Computed values

Y5Pd2Bi (I4/mcm) by DFT (r2SCAN) => volume 26.3 Å^3/atom